According to r2SCAN+rVV10, MoCl5 adsorbed on a full inhibitor layer of 3-hexyne (bound by hexyne → C6H9* + ½ H2; 3.4 per nm²), less one molecule per cell, on clean W(110) surface (A = 1.48 nm² per cell) has a shortest Cl–W distance between the molecule and the surface (Cl in the molecule, W in the surface) of 2.44 angstrom, a shortest Mo–W distance between the molecule and the surface (Mo in the molecule, W in the surface) of 2.58 angstrom, a height of the precursor's Mo relative to the undisturbed layer's topmost non-H atom of -2.0 angstrom and a q_Bader of the adsorbed molecule of -1.96 e.